alpha-Al2O3 in R-3c, interstitial Ta, charge 0, spin 1/2, about C1 symmetry, nucleus: Al with 5 O at 1.84 to 2.09 Å, 2.58 Å from the atom with the most spin
functional: DD-PBE0 on HSE06 geometries
remark: the isotropic part lacks core polarization
isotropic ²⁷Al hyperfine coupling a: -90.0 MHz
axial ²⁷Al hyperfine coupling b (A∥ = a + 2b): -1.59 MHz

NO* on Ir(100)
functional: optB88-vdW//rev-vdW-DF2
remark: the same calculation in rev-vdW-DF2 missed its lab check
adsorption energy (negative if bound): -2.54 eV
formation energy (against NH3(g), H2O(g) and H2(g)): 1.55 eV

As vacancy with added NH near the interface of Al2O3 on As-terminated In0.5Ga0.5As(001), in the In0.5Ga0.5As, 1.1 Å away from interface 1 with Al2O3, top (001) face, arsenic termination
functional: hybrid DFT (HSE06)
remark: one site in one model; shallow levels aren't counted
stable charge across the gap of In0.5Ga0.5As: 1 e

Pca2_1 ZrO2 (011) slab in vacuum (8 cation layers), polar axis along c, under -3% biaxial strain, clean surfaces
functional: r2SCAN+rVV10
remark: not checked against measurements; includes the effect of the field from its faces' net charge; it may have no barrier to the lower form; only metastable
excess energy per surface area (mean of both faces, relative to the equally strained crystal): 2.262 J/m²
energy relative to the bulk monoclinic (P21/c) phase without strain: 735.8 meV per cation
energy above the lowest structure found for this film: 222 meV per cation

amorphous phase of In-Ga-Zn-O with 1:3:6 cation stoichiometry, Ga atom (bonded to 4 O; 3.49 Å from the defect) at an O vacancy (charge +2; the missing O was bonded to 1 Ga and 3 Zn; nearest metals Zn at 2.3 Å, Zn at 2.5 Å, Zn at 2.6 Å, Ga at 2.8 Å and Zn at 3.2 Å)
functional: HSE06 on r2SCAN geometries
remark: such values missed their lab check; a learned potential made the glass; includes a lasting rearrangement of the glass
quadrupole coupling C_Q of ⁷¹Ga: 20.4 MHz

atomic H on the Al-terminated θ-CuAl2(001) surface, 1.4 H atoms per nm², energetically preferred site
functional: r2SCAN+rVV10 on rescaled rev-vdW-DF2 geometries
remark: the same calculation in rev-vdW-DF2 missed its lab check on pure metals
adsorption energy (H taken from gaseous ½ H2, negative if exothermic): -0.05 eV

gaseous Sn(SH)2, name: bis(sulfanyl)tin
functional: G0W0@ωB97X-D3(BJ)//ωB97X-D3(BJ)
binding energy of occupied level 1 (counted from the highest, with levels of like energy grouped): 9.1 eV

interstitial Sb in amorphous Ta50N32O18, seeded in the largest open-volume sites and relaxed, site-averaged
functional: DFT (r2SCAN)
remark: not checked against measurements; a learned potential made the glass; the glass settled further at some sites
solution energy (against bulk Sb): 1.12 eV